Relaxed structures from a DFT study of Sb on S's site in free-standing monolayer GaS

They can include metastable forms and reference structures, such as a clean host or a free molecule. Learned potentials proposed many of the starting structures, and made any amorphous part.

A slab (Ga72S71Sb, charge -2, net moment 1 μB), relaxed in r2SCAN+rVV10:
144
Lattice="21.4627 0 0 -10.7314 18.5873 0 0 0 21" pbc="T T F"
S 10.727 2.062 7.847
S 8.937 5.164 7.843
S 12.518 5.164 7.842
S 7.147 8.263 7.849
S 10.728 8.261 7.831
S 14.308 8.264 7.847
S -5.368 11.365 7.841
S 5.361 11.365 7.842
S 8.937 11.365 7.842
S 12.518 11.366 7.841
S 7.144 2.065 7.86
S 14.311 2.065 7.859
S 17.908 2.073 7.949
S -1.783 5.141 7.945
S 1.777 5.141 7.945
S 5.353 5.163 7.867
S 16.103 5.162 7.865
S -3.576 8.259 7.856
S -0.003 8.252 7.892
S 3.57 8.259 7.858
S -1.789 11.358 7.858
S 1.783 11.358 7.859
S -7.158 14.466 7.859
S -3.582 14.463 7.86
S -0.003 14.456 7.852
S 3.575 14.462 7.86
S 7.151 14.465 7.86
S 10.728 14.468 7.872
S -8.966 17.576 7.944
S -5.384 17.565 7.891
S -1.8 17.559 7.857
S 1.793 17.558 7.857
S 5.376 17.564 7.891
S 8.959 17.575 7.943
S -0.003 2.067 8.049
S 3.547 2.074 7.95
Ga 7.146 0.005 8.944
Ga 14.309 0.005 8.943
Ga 8.935 3.1 8.923
Ga 12.521 3.099 8.922
Ga 7.148 6.191 8.927
Ga 10.727 6.199 8.91
Ga 14.308 6.191 8.924
Ga -5.36 9.301 8.921
Ga -1.801 9.293 8.947
Ga 1.795 9.293 8.948
Ga 5.353 9.301 8.923
Ga 8.95 9.299 8.916
Ga 12.507 9.299 8.914
Ga -7.156 12.396 8.918
Ga -3.582 12.387 8.93
Ga -0.003 12.393 8.93
Ga 3.576 12.387 8.931
Ga 7.148 12.396 8.92
Ga 10.728 12.387 8.928
Ga -5.375 15.492 8.947
Ga -1.783 15.495 8.934
Ga 1.776 15.495 8.934
Ga 5.368 15.491 8.947
Ga -0.003 18.578 8.93
Ga 3.564 0.001 9.009
Ga 17.891 0 9.008
Ga 5.366 3.103 8.962
Ga 16.09 3.103 8.96
Ga -3.578 6.2 8.957
Ga -0.003 6.192 9.008
Ga 3.571 6.2 8.959
Ga -8.942 15.492 8.962
Ga 8.934 15.492 8.962
Ga 1.789 3.107 9.135
Ga 19.668 3.105 9.135
Ga 10.727 18.58 9.133
Ga 10.728 6.202 11.349
Ga 8.952 9.298 11.346
Ga 12.504 9.298 11.345
Ga 7.158 0.003 11.385
Ga 14.297 0.003 11.384
Ga 5.4 3.102 11.391
Ga 8.947 3.102 11.355
Ga 12.509 3.101 11.354
Ga 16.055 3.102 11.389
Ga -3.595 6.231 11.391
Ga -0.003 6.204 11.442
Ga 3.587 6.231 11.393
Ga 7.156 6.196 11.359
Ga 14.301 6.196 11.357
Ga -5.368 9.311 11.354
Ga -1.805 9.303 11.381
Ga 1.798 9.303 11.382
Ga 5.361 9.312 11.357
Ga -7.151 12.386 11.357
Ga -3.581 12.388 11.361
Ga -0.004 12.396 11.369
Ga 3.576 12.387 11.363
Ga 7.143 12.386 11.359
Ga 10.728 12.38 11.358
Ga -8.924 15.464 11.392
Ga -5.368 15.483 11.381
Ga -1.78 15.493 11.365
Ga 1.773 15.494 11.366
Ga 5.361 15.483 11.382
Ga 8.916 15.464 11.392
Ga -7.154 18.582 11.443
Ga -0.003 18.578 11.362
Ga 7.147 18.582 11.443
Ga -0.004 0.028 11.591
Ga -1.768 3.09 11.588
Ga 1.76 3.091 11.589
S 10.728 2.067 12.434
S 8.95 5.169 12.429
S 12.507 5.169 12.427
S 7.158 8.271 12.423
S 10.729 8.261 12.428
S 14.298 8.271 12.421
S -5.371 11.363 12.439
S -1.792 11.374 12.446
S 1.785 11.375 12.446
S 5.364 11.363 12.441
S 8.935 11.353 12.43
S 12.521 11.353 12.43
S -3.569 14.452 12.444
S -0.003 14.456 12.447
S 3.562 14.452 12.445
S -1.783 17.553 12.448
S 1.777 17.553 12.448
S 3.682 2.064 12.506
S 7.197 2.067 12.457
S 14.26 2.067 12.457
S 17.773 2.064 12.504
S 5.383 5.18 12.455
S 16.072 5.18 12.453
S -1.844 5.264 12.509
S 1.837 5.264 12.511
S -3.606 8.303 12.458
S -0.004 8.305 12.467
S 3.598 8.303 12.46
S -7.134 14.419 12.458
S 7.127 14.419 12.459
S 10.728 14.433 12.451
S -8.889 17.465 12.512
S -5.335 17.538 12.47
S 5.328 17.538 12.47
S 8.882 17.464 12.512
Sb -0.004 2.068 13.169

A slab (Ga72S71Sb, charge +2, net moment 1 μB), relaxed in HSE06:
144
Lattice="21.5908 0 0 -10.7954 18.6982 0 0 0 21" pbc="T T F"
S 1.86 5.354 7.825
S 0.057 2.251 7.85
S 3.698 2.023 7.986
S -1.833 5.329 7.989
S -3.629 8.366 8.049
S 0.002 8.394 8.016
S 3.635 8.384 8.043
S 7.24 2.066 8.084
S 10.808 2.071 8.115
S 14.384 2.067 8.125
S 5.43 5.205 8.054
S 9.013 5.195 8.086
S 12.588 5.192 8.105
S 16.164 5.195 8.08
S 7.216 8.335 8.087
S 10.798 8.323 8.112
S 14.379 8.328 8.106
S -5.422 11.467 8.126
S -1.811 11.47 8.097
S 1.814 11.48 8.092
S 5.424 11.477 8.122
S -3.619 14.568 8.146
S 0.004 14.569 8.131
S -1.795 17.66 8.132
S 17.934 2.02 8.191
S 9.009 11.453 8.154
S 12.581 11.451 8.155
S -7.241 14.589 8.218
S 3.625 14.575 8.16
S 7.243 14.598 8.244
S -5.415 17.662 8.187
S 1.818 17.666 8.153
S 5.436 17.672 8.241
S 10.791 14.577 8.268
S -9.03 17.698 8.288
S 9.041 17.706 8.319
Ga -1.818 3.219 8.791
Ga 1.981 3.303 8.842
Ga 0.021 0.262 9.038
Ga 0.071 6.307 8.996
Ga 5.452 3.125 9.111
Ga 3.632 6.297 9.06
Ga 7.224 6.252 9.139
Ga 17.924 6.311 9.11
Ga -1.813 9.385 9.123
Ga 1.82 9.395 9.115
Ga 3.619 0.038 9.236
Ga 7.219 0.013 9.197
Ga 10.798 0.004 9.2
Ga 14.38 0.013 9.24
Ga 9.016 3.126 9.167
Ga 12.581 3.124 9.187
Ga 16.114 3.159 9.198
Ga 10.792 6.241 9.17
Ga 14.364 6.253 9.165
Ga 5.426 9.383 9.155
Ga 9.003 9.352 9.187
Ga 12.584 9.354 9.192
Ga 16.171 9.38 9.165
Ga -3.607 12.484 9.193
Ga 0.001 12.486 9.174
Ga 3.61 12.484 9.196
Ga 7.211 12.466 9.232
Ga 14.38 12.47 9.227
Ga -1.8 15.589 9.205
Ga 1.801 15.588 9.217
Ga 10.794 12.446 9.26
Ga -5.396 15.583 9.25
Ga 5.395 15.577 9.28
Ga 12.58 15.578 9.346
Ga 7.204 18.667 9.348
Ga 9.021 15.58 9.367
Ga 2.116 3.27 11.289
Sb 0.044 1.585 11.387
Ga 19.537 3.156 11.437
Ga 0.05 6.232 11.454
Ga 3.605 6.249 11.536
Ga 5.467 3.124 11.583
Ga 9.007 3.126 11.631
Ga 7.21 6.239 11.6
Ga 10.786 6.232 11.634
Ga 14.367 6.243 11.63
Ga 17.933 6.273 11.568
Ga -1.803 9.341 11.585
Ga 1.801 9.344 11.578
Ga 5.396 9.33 11.617
Ga 16.192 9.338 11.631
Ga -0.003 12.456 11.636
Ga 3.626 0.023 11.712
Ga 7.218 0.007 11.66
Ga 10.784 -0.001 11.664
Ga 14.352 0.003 11.702
Ga 12.566 3.123 11.653
Ga 16.078 3.146 11.658
Ga 8.992 9.321 11.652
Ga 12.589 9.327 11.657
Ga 3.586 12.443 11.66
Ga 7.172 12.389 11.691
Ga 10.791 12.385 11.724
Ga 14.409 12.407 11.688
Ga -3.594 12.453 11.656
Ga 5.362 15.541 11.738
Ga -5.382 15.558 11.708
Ga -1.799 15.574 11.668
Ga 1.784 15.569 11.68
Ga 8.959 15.43 11.83
Ga 12.617 15.444 11.805
Ga 7.158 18.653 11.816
S -1.779 5.151 12.477
S 1.783 5.148 12.569
S 5.38 5.199 12.625
S -0.001 8.248 12.601
S 3.58 8.281 12.649
S 3.604 2.146 12.653
S 7.208 2.092 12.709
S 10.782 2.082 12.722
S 17.952 2.12 12.696
S 8.985 5.196 12.695
S 12.587 5.199 12.709
S 16.192 5.215 12.695
S -3.583 8.293 12.681
S 7.182 8.289 12.698
S 10.791 8.292 12.72
S 14.401 8.3 12.709
S -5.374 11.387 12.732
S -1.791 11.39 12.692
S 1.782 11.387 12.695
S 5.364 11.373 12.733
S -0.01 14.521 12.73
S -5.386 17.668 12.75
S -1.804 17.656 12.736
S 14.353 2.087 12.763
S 8.978 11.374 12.766
S 12.608 11.381 12.766
S 7.131 14.438 12.816
S -7.145 14.46 12.803
S -3.583 14.523 12.751
S 3.562 14.507 12.767
S 5.341 17.641 12.811
S 1.774 17.651 12.751
S 10.796 14.452 12.863
Ga 10.741 18.273 12.869
S -8.797 17.46 13.06
S 8.739 17.403 13.175

A slab (Ga72S71Sb, charge +1), relaxed in HSE06:
144
Lattice="21.5908 0 0 -10.7954 18.6982 0 0 0 21" pbc="T T F"
S 7.2 2.074 8.186
S 10.795 2.072 8.17
S 14.391 2.074 8.186
S 5.399 5.195 8.19
S 8.996 5.193 8.166
S 12.594 5.193 8.167
S 16.191 5.195 8.19
S -3.597 8.314 8.186
S 0 8.301 8.22
S 3.596 8.315 8.186
S 7.196 8.311 8.166
S 10.795 8.31 8.156
S 14.394 8.311 8.167
S -5.394 11.429 8.17
S -1.798 11.423 8.192
S 1.797 11.423 8.192
S 5.393 11.429 8.169
S 8.995 11.427 8.166
S 12.595 11.427 8.166
S -7.193 14.543 8.186
S -3.601 14.546 8.192
S 0 14.543 8.185
S 3.601 14.547 8.192
S 7.192 14.543 8.186
S 10.795 14.541 8.19
S -5.406 17.664 8.22
S -1.803 17.66 8.192
S 1.803 17.66 8.192
S 5.406 17.665 8.221
S 3.606 2.076 8.277
S 17.986 2.077 8.285
S -1.802 5.199 8.284
S 1.801 5.201 8.278
S -8.992 17.654 8.28
S 8.992 17.655 8.281
S 0.001 2.078 8.428
Ga 10.795 0.002 9.25
Ga 9.008 3.121 9.238
Ga 12.583 3.12 9.238
Ga 7.212 6.241 9.24
Ga 10.795 6.238 9.228
Ga 14.378 6.242 9.241
Ga 9 9.347 9.228
Ga 12.59 9.347 9.228
Ga 5.407 9.357 9.238
Ga 16.184 9.357 9.238
Ga 10.795 12.448 9.24
Ga -3.601 12.464 9.25
Ga 3.6 12.464 9.25
Ga 7.194 12.453 9.238
Ga 14.396 12.453 9.238
Ga 7.206 0.003 9.267
Ga 14.384 0.004 9.268
Ga 1.855 3.149 9.334
Ga 5.447 3.138 9.279
Ga 16.142 3.139 9.282
Ga 19.74 3.146 9.339
Ga 0.001 6.26 9.324
Ga 3.642 6.265 9.279
Ga 17.947 6.265 9.281
Ga -1.807 9.356 9.268
Ga 1.807 9.356 9.267
Ga 0 12.469 9.255
Ga 8.99 15.528 9.281
Ga 12.601 15.528 9.28
Ga -5.396 15.572 9.267
Ga -1.797 15.58 9.255
Ga 1.796 15.58 9.255
Ga 5.396 15.572 9.268
Ga 10.796 18.636 9.337
Ga -7.173 18.685 9.323
Ga 7.173 18.684 9.326
Ga 7.219 0.001 11.73
Ga 10.795 0.001 11.713
Ga 14.371 0.001 11.732
Ga 5.508 3.141 11.736
Ga 9.024 3.123 11.701
Ga 12.565 3.123 11.701
Ga 16.08 3.142 11.738
Ga 7.224 6.249 11.703
Ga 10.795 6.241 11.69
Ga 14.366 6.249 11.704
Ga 3.675 6.316 11.736
Ga 17.913 6.318 11.737
Ga 9.003 9.345 11.69
Ga 12.587 9.345 11.69
Ga -1.811 9.368 11.731
Ga 1.811 9.368 11.731
Ga 5.418 9.371 11.701
Ga 16.173 9.371 11.701
Ga 7.188 12.437 11.701
Ga 10.795 12.434 11.704
Ga 14.402 12.437 11.701
Ga -3.6 12.465 11.713
Ga 0 12.473 11.716
Ga 3.599 12.465 11.713
Ga 8.962 15.472 11.737
Ga 12.628 15.473 11.736
Ga -5.387 15.562 11.731
Ga -1.793 15.578 11.716
Ga 1.793 15.578 11.717
Ga 5.387 15.562 11.731
Ga 2.061 3.268 11.85
Ga 0.001 6.275 11.779
Ga -7.161 18.678 11.778
Ga 7.16 18.677 11.781
Ga 19.529 3.268 11.858
Ga 10.795 18.395 11.854
Sb 0.001 2.078 12.746
S 3.755 2.08 12.843
S 7.262 2.077 12.803
S 10.795 2.078 12.78
S 14.327 2.077 12.805
S 17.833 2.08 12.844
S 5.438 5.218 12.8
S 9.01 5.199 12.767
S 12.579 5.199 12.767
S 16.151 5.218 12.802
S -1.88 5.331 12.843
S 1.879 5.328 12.843
S 0 8.348 12.815
S 7.208 8.32 12.767
S 10.795 8.31 12.762
S 14.382 8.321 12.767
S -3.631 8.369 12.805
S 3.63 8.368 12.804
S -5.398 11.427 12.78
S -1.8 11.44 12.787
S 1.799 11.44 12.787
S 5.397 11.426 12.78
S 8.993 11.411 12.767
S 12.597 11.412 12.767
S -7.163 14.486 12.804
S -3.588 14.536 12.787
S 0 14.543 12.788
S 3.587 14.536 12.787
S 7.163 14.486 12.805
S 10.795 14.495 12.801
S -8.919 17.522 12.843
S 8.919 17.522 12.844
S -5.366 17.641 12.814
S 5.365 17.641 12.815
S -1.788 17.653 12.787
S 1.787 17.653 12.787

A slab (Ga72S71Sb, charge +1), relaxed in HSE06:
144
Lattice="21.5908 0 0 -10.7954 18.6982 0 0 0 21" pbc="T T F"
S -1.842 5.333 7.881
S 1.846 5.333 7.88
S 3.677 2.016 8.036
S 17.918 2.016 8.038
S 0.002 2.27 7.992
S 0.002 8.377 8.048
S 7.227 2.06 8.109
S 10.798 2.065 8.117
S 14.368 2.06 8.111
S 5.42 5.195 8.083
S 9.008 5.19 8.099
S 12.588 5.19 8.1
S 16.175 5.195 8.084
S 7.215 8.329 8.105
S 10.798 8.322 8.122
S 14.38 8.329 8.105
S -3.629 8.371 8.062
S 3.634 8.372 8.062
S -5.422 11.471 8.139
S -1.809 11.47 8.108
S 1.814 11.47 8.108
S 5.426 11.471 8.139
S 0.002 14.563 8.143
S -1.804 17.655 8.149
S 1.809 17.655 8.15
S 9.013 11.454 8.172
S 12.583 11.454 8.173
S -3.623 14.567 8.169
S 3.627 14.567 8.17
S -5.429 17.663 8.227
S 5.433 17.663 8.228
S -7.246 14.599 8.251
S 7.25 14.599 8.251
S 10.797 14.587 8.295
S -9.068 17.732 8.395
S 9.072 17.732 8.396
Ga 1.942 3.283 8.923
Ga 19.653 3.284 8.925
Ga 0.002 6.259 9.007
Ga 5.431 3.113 9.143
Ga 16.165 3.113 9.145
Ga -3.608 6.283 9.09
Ga 3.613 6.283 9.089
Ga -1.812 9.379 9.134
Ga 1.816 9.379 9.133
Ga 7.212 0.009 9.222
Ga 10.798 0 9.203
Ga 14.384 0.009 9.223
Ga 0.002 0.327 9.235
Ga 9.011 3.118 9.177
Ga 12.584 3.118 9.178
Ga 7.216 6.242 9.155
Ga 10.798 6.234 9.173
Ga 14.379 6.242 9.156
Ga 9.004 9.35 9.199
Ga 12.591 9.35 9.199
Ga 5.421 9.374 9.17
Ga 16.174 9.374 9.171
Ga -3.605 12.479 9.208
Ga 0.002 12.479 9.187
Ga 3.61 12.479 9.208
Ga 7.213 12.474 9.245
Ga 14.382 12.474 9.244
Ga -1.799 15.585 9.221
Ga 1.804 15.585 9.221
Ga 3.608 0.042 9.298
Ga 17.987 0.042 9.3
Ga 10.798 12.457 9.278
Ga -5.399 15.584 9.281
Ga 5.403 15.585 9.282
Ga 9.02 15.597 9.389
Ga 12.575 15.597 9.388
Ga 2.102 3.219 11.365
Ga 19.494 3.22 11.366
Ga 0.002 6.188 11.481
Sb 0.002 1.661 11.589
Ga 5.468 3.112 11.614
Ga 9.017 3.118 11.64
Ga 12.578 3.117 11.64
Ga 16.127 3.112 11.615
Ga -3.589 6.237 11.561
Ga 3.593 6.236 11.56
Ga 7.209 6.23 11.615
Ga 10.798 6.222 11.636
Ga 14.386 6.23 11.616
Ga -1.798 9.332 11.593
Ga 1.803 9.332 11.593
Ga 5.395 9.323 11.631
Ga 16.201 9.323 11.632
Ga 0.002 12.449 11.648
Ga 7.227 0 11.684
Ga 14.368 0 11.685
Ga 8.996 9.316 11.662
Ga 12.599 9.316 11.662
Ga -3.585 12.442 11.671
Ga 3.59 12.442 11.671
Ga 7.174 12.395 11.703
Ga 10.798 12.385 11.74
Ga 14.421 12.395 11.703
Ga -5.373 15.551 11.738
Ga -1.79 15.568 11.683
Ga 1.794 15.568 11.683
Ga 5.377 15.551 11.739
Ga 0.002 18.694 11.667
Ga 3.635 0.016 11.774
Ga 17.96 0.016 11.776
Ga 8.966 15.431 11.843
Ga 12.629 15.431 11.843
S -1.779 5.153 12.591
S 1.784 5.153 12.59
S 5.386 5.197 12.645
S 16.209 5.197 12.646
S 0.002 8.239 12.601
S 3.644 2.138 12.718
S 7.228 2.086 12.728
S 10.797 2.078 12.722
S 14.367 2.086 12.729
S 17.952 2.138 12.719
S 8.995 5.191 12.701
S 12.6 5.191 12.701
S -3.58 8.279 12.669
S 3.585 8.279 12.669
S 7.187 8.285 12.708
S 10.798 8.284 12.723
S 14.408 8.285 12.709
S -5.364 11.371 12.743
S -1.783 11.385 12.706
S 1.788 11.384 12.706
S 5.369 11.37 12.742
S 0.002 14.517 12.74
S -1.785 17.649 12.748
S 1.789 17.649 12.748
S 8.981 11.368 12.775
S 12.615 11.368 12.775
S -7.128 14.437 12.829
S 7.133 14.436 12.83
S -3.569 14.511 12.768
S 3.573 14.511 12.769
S -5.358 17.653 12.788
S 5.363 17.653 12.79
S 10.798 14.441 12.889
Ga 10.798 18.279 12.917
S -8.758 17.417 13.119
S 8.763 17.417 13.12

A slab (Ga72S71Sb, net moment 1 μB), relaxed in HSE06:
144
Lattice="21.5908 0 0 -10.7954 18.6982 0 0 0 21" pbc="T T F"
S 10.796 2.073 8.047
S 8.995 5.193 8.045
S 12.596 5.193 8.045
S 7.195 8.31 8.045
S 10.796 8.31 8.036
S 14.396 8.31 8.045
S -5.394 11.429 8.047
S 5.394 11.429 8.047
S 8.996 11.429 8.045
S 12.595 11.429 8.045
S 3.591 2.079 8.139
S 7.197 2.074 8.063
S 14.395 2.074 8.063
S 18.001 2.079 8.14
S -1.796 5.186 8.14
S 1.797 5.187 8.139
S 5.394 5.192 8.072
S 16.198 5.192 8.072
S -3.595 8.312 8.063
S 0 8.296 8.099
S 3.596 8.312 8.063
S -1.797 11.423 8.066
S 1.797 11.423 8.066
S -7.194 14.545 8.063
S -3.6 14.547 8.066
S 0 14.543 8.062
S 3.601 14.547 8.066
S 7.195 14.545 8.063
S 10.796 14.548 8.072
S -9.001 17.666 8.139
S -5.41 17.667 8.099
S -1.803 17.66 8.066
S 1.804 17.66 8.066
S 5.41 17.667 8.099
S 9.001 17.666 8.139
S 0.001 2.078 8.308
Ga 7.2 0.004 9.142
Ga 10.796 0.001 9.125
Ga 14.391 0.004 9.142
Ga 9.002 3.118 9.115
Ga 12.59 3.118 9.115
Ga 7.202 6.236 9.118
Ga 10.796 6.235 9.106
Ga 14.389 6.236 9.118
Ga 8.998 9.348 9.106
Ga 12.593 9.348 9.106
Ga -5.401 9.353 9.115
Ga -1.804 9.35 9.142
Ga 1.804 9.35 9.142
Ga 5.402 9.353 9.115
Ga -7.195 12.46 9.115
Ga -3.599 12.465 9.125
Ga 0 12.467 9.13
Ga 3.6 12.465 9.125
Ga 7.195 12.46 9.115
Ga 10.796 12.46 9.118
Ga -5.399 15.578 9.142
Ga -1.798 15.581 9.13
Ga 1.799 15.581 9.13
Ga 5.399 15.578 9.142
Ga 3.601 -0.001 9.197
Ga 17.99 -0.001 9.198
Ga 5.419 3.122 9.153
Ga 16.172 3.122 9.153
Ga 0 6.235 9.197
Ga 3.614 6.248 9.153
Ga 17.977 6.248 9.153
Ga 8.991 15.561 9.153
Ga 12.601 15.561 9.153
Ga 1.845 3.143 9.266
Ga 19.748 3.142 9.267
Ga 10.796 18.646 9.267
Ga 7.213 0.001 11.604
Ga 10.796 0 11.587
Ga 14.378 0.001 11.604
Ga 5.471 3.125 11.61
Ga 9.017 3.12 11.576
Ga 12.574 3.12 11.576
Ga 16.119 3.125 11.61
Ga 7.213 6.242 11.579
Ga 10.796 6.238 11.567
Ga 14.378 6.242 11.579
Ga 3.642 6.292 11.61
Ga 17.948 6.293 11.61
Ga 9.001 9.347 11.567
Ga 12.591 9.347 11.567
Ga -1.808 9.362 11.604
Ga 1.808 9.362 11.604
Ga 5.411 9.366 11.576
Ga 16.18 9.366 11.576
Ga 7.189 12.446 11.576
Ga 10.796 12.448 11.579
Ga 14.402 12.446 11.576
Ga -3.598 12.466 11.587
Ga 0 12.471 11.591
Ga 3.599 12.465 11.587
Ga 8.967 15.514 11.61
Ga 12.625 15.514 11.61
Ga -5.39 15.568 11.604
Ga -1.795 15.58 11.591
Ga 1.795 15.579 11.591
Ga 5.391 15.568 11.604
Ga 1.959 3.208 11.747
Ga 19.632 3.209 11.749
Ga 0.001 6.251 11.657
Ga 10.796 18.514 11.748
Ga -7.181 18.689 11.657
Ga 7.181 18.689 11.657
S 9.008 5.199 12.641
S 12.583 5.198 12.641
S 7.207 8.318 12.641
S 10.796 8.31 12.636
S 14.384 8.319 12.641
S 8.994 11.414 12.641
S 12.597 11.414 12.641
S 3.738 2.076 12.728
S 7.255 2.078 12.673
S 10.796 2.078 12.652
S 14.336 2.078 12.673
S 17.852 2.076 12.728
S 5.429 5.212 12.665
S 16.162 5.212 12.665
S -1.867 5.317 12.728
S 1.868 5.316 12.728
S 0 8.347 12.68
S -3.627 8.361 12.673
S 3.628 8.361 12.673
S -5.397 11.427 12.652
S -1.799 11.44 12.66
S 1.8 11.44 12.66
S 5.398 11.427 12.652
S -7.168 14.493 12.673
S -3.587 14.536 12.66
S 0 14.543 12.659
S 3.587 14.536 12.66
S 7.168 14.493 12.673
S 10.796 14.507 12.665
S -8.924 17.539 12.728
S 8.925 17.539 12.728
S -5.366 17.642 12.68
S 5.367 17.642 12.68
S -1.788 17.653 12.66
S 1.788 17.653 12.66
Sb 0 2.078 12.964

A slab (Ga72S71Sb, net moment 1 μB), relaxed in HSE06:
144
Lattice="21.5908 0 0 -10.7954 18.6982 0 0 0 21" pbc="T T F"
S -1.834 5.307 7.614
S 1.835 5.307 7.614
S 0 2.231 7.749
S 3.663 2.02 7.757
S 17.928 2.02 7.757
S 7.22 2.065 7.807
S 10.796 2.07 7.807
S 14.371 2.064 7.807
S 5.414 5.196 7.788
S 9.004 5.197 7.796
S 12.587 5.197 7.796
S 16.177 5.196 7.788
S 7.212 8.334 7.807
S 10.796 8.33 7.822
S 14.379 8.334 7.807
S -3.627 8.361 7.771
S 0 8.364 7.759
S 3.627 8.361 7.771
S -5.423 11.47 7.838
S -1.811 11.464 7.809
S 1.811 11.464 7.809
S 5.423 11.47 7.839
S 0 14.559 7.837
S -1.806 17.655 7.836
S 1.806 17.655 7.836
S 9.012 11.464 7.878
S 12.579 11.464 7.878
S -3.626 14.567 7.867
S 3.627 14.567 7.868
S -5.432 17.665 7.924
S 5.433 17.665 7.924
S -7.249 14.605 7.955
S 7.249 14.605 7.955
S 10.796 14.6 7.994
S -9.072 17.739 8.117
S 9.072 17.739 8.117
Ga 1.918 3.256 8.69
Ga 19.673 3.256 8.69
Ga 0 6.245 8.735
Ga -3.6 6.268 8.804
Ga 3.601 6.268 8.804
Ga -1.811 9.373 8.84
Ga 1.811 9.373 8.84
Ga 7.206 0.008 8.915
Ga 10.796 0 8.89
Ga 14.385 0.008 8.915
Ga 5.416 3.11 8.852
Ga 9.005 3.119 8.87
Ga 12.586 3.119 8.87
Ga 16.175 3.11 8.852
Ga 7.208 6.244 8.855
Ga 10.796 6.24 8.869
Ga 14.383 6.244 8.855
Ga -5.414 9.375 8.872
Ga 5.414 9.375 8.872
Ga 9.002 9.362 8.9
Ga 12.59 9.362 8.9
Ga -7.209 12.485 8.948
Ga -3.607 12.48 8.906
Ga 0 12.476 8.883
Ga 3.607 12.48 8.906
Ga 7.21 12.485 8.948
Ga -1.803 15.586 8.913
Ga 1.803 15.586 8.913
Ga 3.607 0.045 9.03
Ga 17.984 0.045 9.03
Ga 0 0.301 9.043
Ga 10.796 12.484 8.985
Ga -5.405 15.592 8.987
Ga 5.405 15.592 8.987
Ga 9.02 15.61 9.111
Ga 12.571 15.61 9.111
Ga 2.008 3.157 11.128
Ga 19.584 3.157 11.128
Ga 0 6.178 11.208
Ga 5.447 3.106 11.319
Ga 9.01 3.119 11.331
Ga 12.581 3.119 11.331
Ga 16.144 3.106 11.319
Ga -3.58 6.217 11.272
Ga 3.58 6.217 11.272
Ga 7.202 6.234 11.314
Ga 10.796 6.231 11.331
Ga 14.389 6.234 11.314
Ga -1.799 9.329 11.298
Ga 1.799 9.329 11.299
Ga 5.389 9.326 11.333
Ga 16.203 9.326 11.333
Ga 0 12.448 11.344
Sb 0 1.515 11.439
Ga 8.994 9.334 11.361
Ga 12.597 9.334 11.361
Ga -7.172 12.42 11.405
Ga -3.588 12.445 11.368
Ga 3.588 12.445 11.369
Ga 7.172 12.42 11.405
Ga 10.796 12.435 11.448
Ga -5.382 15.564 11.445
Ga -1.792 15.57 11.374
Ga 1.792 15.57 11.375
Ga 5.382 15.564 11.445
Ga -3.571 18.696 11.374
Ga 0 18.694 11.352
Ga 3.571 18.695 11.375
Ga 3.605 -0.001 11.505
Ga 17.986 -0.001 11.505
Ga 8.974 15.518 11.568
Ga 12.617 15.518 11.567
S -1.779 5.146 12.312
S 1.779 5.146 12.312
S 5.389 5.198 12.349
S 16.202 5.198 12.349
S 0 8.244 12.313
S 3.649 2.138 12.429
S 7.23 2.088 12.417
S 10.796 2.08 12.407
S 14.361 2.088 12.417
S 17.943 2.138 12.43
S 8.995 5.196 12.393
S 12.597 5.196 12.393
S -3.582 8.275 12.369
S 3.582 8.275 12.369
S 7.187 8.292 12.405
S 10.796 8.292 12.418
S 14.404 8.292 12.405
S -5.365 11.374 12.439
S -1.785 11.386 12.404
S 1.785 11.386 12.404
S 5.366 11.374 12.439
S 0 14.517 12.43
S -1.779 17.651 12.436
S 1.779 17.651 12.436
S 8.981 11.384 12.47
S 12.611 11.384 12.47
S -7.134 14.449 12.524
S 7.134 14.449 12.524
S -3.566 14.512 12.461
S 3.566 14.512 12.461
S -5.333 17.659 12.486
S 5.333 17.659 12.486
S 10.796 14.474 12.594
S -8.737 17.462 12.784
S 8.738 17.462 12.784
Ga 10.796 18.502 13.386
